Computed values

r2SCAN (VASP) predicts that Cd substituting for Ag at an intrinsic stacking fault (ISF) on (111) in Ag [Fm3̄m] has a Q_Bader(Cd), site nearest the fault plane of 0.3 e, a minimum Cd–Ag separation for the site nearest the fault plane of 2.916 Å, an off-site shift Δr(Cd) at the site closest to the fault of 0.00 Å, a QTAIM charge of Cd at a site remote from the fault of 0.3 e, a minimum Cd–Ag distance far from the fault plane of 2.919 Å and an off-site shift Δr(Cd) at a site remote from the fault of 0.00 Å.

r2SCAN (VASP) gives Cd_Ga at the (110) APB in GaSb [F4̄3m] (defect charge of -1) a Q_Bader(Cd), site nearest the fault plane of 0.2 e, a minimum Cd–Ga separation for the site nearest the fault plane of 2.508 Å, an off-site shift Δr(Cd) at the site closest to the fault of 0.04 Å, a QTAIM charge of Cd at a site remote from the fault of 0.3 e, a minimum Cd–Sb distance far from the fault plane of 2.752 Å and an off-site shift Δr(Cd) at a site remote from the fault of 0.01 Å.

r²SCAN predicts that an extra Cd atom in organosilicate glass (SiCOH) with CH₂ as a quarter of its bridges (q = +2, average of the lowest-energy sites of the cells) (remark: the glass is a bond-switching model) has a QB(Cd) of 1.39 e and a total magnetisation of 0 Bohr magnetons.

r2SCAN+rVV10 gives one Cd atom on free-standing graphene with a four-atom hole (one C and its three neighbours) (where it lands) a QB(Cd) of 0.04 e, a Cd magnetic moment (Hirshfeld) of 0.01 Bohr magnetons, a total magnetisation of 0.99 Bohr magnetons and a minimum Cd–C distance of 3.71 Å.

r2SCAN+rVV10 gives one Cd atom on free-standing monolayer 1H-MoSe2 with one Mo vacancy (where it lands) a QB(Cd) of 0.79 e, a Cd magnetic moment (Hirshfeld) of 0.05 Bohr magnetons, a total magnetisation of 2 Bohr magnetons and a minimum Cd–Se distance of 2.73 Å.

r²SCAN predicts that Cd on Ta's site at the coherent twin boundary on (112) in Ta [Im-3m] (after sliding sideways from the ideal structure) has a Q_Bader(Cd), site nearest the fault plane of -0.69 e, a nearest-neighbor distance of Cd on the site nearest the fault plane of 2.902 Å, a QTAIM charge of Cd at a site remote from the fault of -0.72 e, a dNN(Cd) far from the fault of 2.939 Å and a defect relaxation volume away from the fault, in the bulk-like region of 1.6 Å3.

r²SCAN predicts that an interstitial Cd atom in amorphous hydrogenated silicon carbonitride, a-SiCN:H, containing 39 at.% H (q = +2, average of the lowest-energy sites of the cells) (remark: the glass is a bond-switching model) has a QB(Cd) of 1.06 e and a total magnetisation of 0 Bohr magnetons.